hexagonal intermetallic Cu$_2$ZrSn(10$\bar{1}$0) in P6$_3$/mmc / r2SCAN meta-GGA / WF 4.89 eV
orthorhombic Pt$_2$CdSb (platinum cadmium antimonide) in Pbcm, (010) surface / r2SCAN+rVV10 / WF 4.54 eV
Ta2MoBe2 in P4/mbm, (210) surface / r2SCAN meta-GGA / WF 4.62 eV
triclinic Ni$_8$GeSi$_7$(1$\bar{1}$1) in P$\bar{1}$, without spin polarization / r2SCAN meta-GGA / WF 4.67 eV
tetragonal CaPd$_4$Ge$_2$ (calcium palladium germanide) in P4$_2$/mnm, (211) surface / r2SCAN meta-GGA / WF 4.18 eV
tetragonal LuNi$_2$Si$_2$ (lutetium nickel silicide) in I4/mmm, (101) surface, without spin polarization / r2SCAN meta-GGA / WF 3.60 eV
tetragonal Nb$_4$GaB (niobium gallium boride) in P4/mcc, (112) surface / r2SCAN meta-GGA / WF 3.77 eV
tetragonal PbLa$_5$Te$_4$ (lead lanthanum telluride) in I4/m, (130) surface / r2SCAN+rVV10 / WF 2.95 eV
Rh5Pt4 in I4/mmm, (100) surface / r2SCAN meta-GGA / WF 4.83 eV
cubic intermetallic ZrVTc$_2$(100) in Fm$\bar{3}$m / r2SCAN meta-GGA / WF 3.70 eV
rhombohedral GdB (gadolinium boride) in R$\bar{3}$m, (01$\bar{1}$8) surface / r2SCAN+rVV10 / WF 2.89 eV
monoclinic InIrO$_4$ (indium iridium oxide) in P2$_1$/c, (11$\bar{1}$) surface / r2SCAN+rVV10 / WF 5.98 eV
monoclinic TiTaN (titanium tantalum nitride) in P2/m, (11$\bar{1}$) surface / r2SCAN meta-GGA / WF 4.30 eV
YZrGe in P4/nmm, (001) surface / r2SCAN+rVV10 / WF 2.86 eV
orthorhombic FeCoB (iron cobalt boride) in Fmmm, (100) surface / r2SCAN meta-GGA / WF 5.04 eV
tetragonal Nb$_3$Ge$_2$ (niobium germanide) in P4/mbm, (221) surface / DFT (PBEsol) / WF 4.32 eV